Calculated properties

Task: estimate the r²SCAN+rVV10 result for PdKSb2 [R3m].
Answer: Im ε_inter at ħω = 3 eV 9.8 and Im ε_inter at ħω = 5 eV 5.6

Task: estimate the r2SCAN meta-GGA result for PtPd3V2 [Pmm2].
Answer: 11 component of the elastic stiffness tensor in Voigt notation 338 GPa, 12 component of the elastic stiffness tensor in Voigt notation 136 GPa, 13 component of the elastic stiffness tensor in Voigt notation 80.1 GPa, 22 component of the elastic stiffness tensor in Voigt notation 278 GPa, 23 component of the elastic stiffness tensor in Voigt notation 183 GPa and 33 component of the elastic stiffness tensor in Voigt notation 316 GPa

Q: What does r2SCAN meta-GGA give for AgSr4 [I4/m]?
A: The volume is 45 Å3/atom.

Task: estimate the r2SCAN meta-GGA result for GaAuCa [Pnma].
Answer: shear modulus G 29.2 GPa, Young's modulus 77.1 GPa, Poisson's ratio (μ) 0.32, density 8.01 g/cm3, bulk modulus B 70.8 GPa and universal anisotropy 0.44

Q: What does r2SCAN meta-GGA give for SmNiGa4 [Cmcm]?
A: The lightness (L*) is 81, the redness (a*) is 1, the colour coordinate b* is 0.00 and the chroma C* is 1.

Task: estimate the r2SCAN meta-GGA result for AuSb2O6 [P21/c].
Answer: DOS at E_F with SOC 0.11 per eV per atom

Task: estimate the r²SCAN+U result for UNa2KBr6 [R3].
Answer: m(U) 2.79 μ_B

Task: estimate the r2SCAN meta-GGA result for Ga4CuPt3Ca2 [P-4m2].
Answer: formation energy -0.8 eV atom⁻¹